Computed values

The (11-21) surface of Er3CuAl3Si2 in P-62m was studied in DFT-LDA, where its surface energy σ equals 1.51 J/m2.

monoclinic CuAlP₂S₆ in P2₁/c was studied in HSE06 hybrid DFT, where its calculated Eg (direct) equals 3.48 eV.

Within r2SCAN meta-GGA, Li2ZnSnS4 in Pc is found to have a modulus of rigidity (G) of 20 GPa and a Young's modulus of 52 GPa.

Ba6Zn2O in P21/c was studied in r2SCAN+rVV10, where its elongation of the equilibrium crystal shape equals 1.03, its particle flatness (Wulff model) equals 1.05, its Wulff area ratio A_{hkl}/A_total for the dominant form equals 15 %, its weighted surface energy of the Wulff shape equals 0.456 J/m2, its formation energy of a 5 nm nanoparticle equals -0.540 eV/atom and its Wadell sphericity of the Wulff polyhedron equals 0.96.

Within r2SCAN meta-GGA, hexagonal ScCd₂ in P6/mmm is found to have a theoretical density of 6.93 g cm⁻³, a formation energy with respect to competing phases of -7 meV per atom, an atomisation energy per atom of 2.34 eV/atom and a DOS at EF of 0.62 per eV per atom.

monoclinic Y₈MgNi₃F₃₂ in C2/m was studied in r2SCAN+U, where its theoretical density equals 4.42 g cm⁻³ and its formation energy with respect to competing phases equals 47 meV per atom.

MgCdTeSe in R3m was studied in HSE06 hybrid DFT, where its calculated Eg equals 1.83 eV.

Within r2SCAN meta-GGA, monoclinic MgCrO₄ in C2/m is found to have an elongation of the equilibrium crystal shape of 1.404, a particle flatness (Wulff model) of 1.02, a Wulff area ratio A_{hkl}/A_total for the dominant form of 72 %, a weighted surface energy of the Wulff shape of 0.38 J/m2, a formation energy of a 5 nm nanoparticle of -2.233 eV/atom and a Wadell sphericity of the Wulff polyhedron of 0.79.

Within DFT (PBEsol), an orthorhombic ScHf₂Sb(010) slab in Cmcm is found to have a surface energy σ of 0.97 J/m2.

triclinic La₇Ta₃W₄O₃₀ in P1̄ was studied in HSE06 hybrid DFT, where its magnetic moment per atom equals 0.00 μ_B/atom.

Within r2SCAN meta-GGA, a hexagonal Th₅Pb₃(101̄2) slab in P6₃/mcm is found to have an E_vac − EF of 3.57 eV.

tetragonal AgCuZnSnTe₄ in I4̄ was studied in r2SCAN meta-GGA, where its mean atomic volume equals 30.3 A^3/atom.